{"formula": "InGaP2", "sg": "No. 65", "xc": "r²SCAN+D3(BJ)-ATM", "maximum phonon frequency at Γ (simulation cell) [cm^-1]": 384.8, "E_mix (ref. GaP and InP, both P42/mnm) [meV per atom]": 17.91}
{"formula": "Al3GaP4", "sg": "No. 38", "xc": "r²SCAN+D3(BJ)", "maximum phonon frequency at Γ (simulation cell) [cm^-1]": 472.1, "E_mix (ref. AlP and GaP, both P42/mnm) [meV per atom]": 3.419}
{"formula": "Cs2Na3LiAsP", "sg": "No. 6", "xc": "r2SCAN", "maximum phonon frequency at Γ (simulation cell) [cm^-1]": 305.1, "E_mix (ref. Cs2Na3LiAs2 and Cs2Na3LiP2, both Pm) [meV per atom]": 2.515}
{"formula": "Mo2WB6", "sg": "No. 166", "xc": "HSE06", "remark": "doubtful: the cells may differ in a second way, such as a distortion that only some of them made, so their differences needn't come from the stated change", "maximum phonon frequency at Γ (simulation cell) [cm^-1]": 903.2}
{"formula": "hexagonal zinc telluride", "sg": "No. 186", "xc": "PBEsol", "maximum phonon frequency at Γ (simulation cell) [cm^-1]": 186.2}
{"formula": "Sr4BrCl7", "sg": "No. 6", "xc": "r2SCAN", "maximum phonon frequency at Γ (simulation cell) [cm^-1]": 211.9, "E_mix (ref. SrBr2 and SrCl2, both Pnma) [meV per atom]": 5.333}
{"formula": "Ni2PdCu3P6", "sg": "No. 148", "xc": "PET-OMat-S (machine-learned potential)", "maximum phonon frequency at Γ (simulation cell) [cm^-1]": 319.8, "E_mix (ref. NiCuP2 and PdCuP2, both P-3m1) [meV per atom]": 11.38}
{"formula": "Na2YBiTe3Se", "sg": "No. 6", "xc": "r2SCAN", "maximum phonon frequency at Γ (simulation cell) [cm^-1]": 181.2, "E_mix (ref. Na2YBiSe4 and Na2YBiTe4, both P2/m) [meV per atom]": 5.136}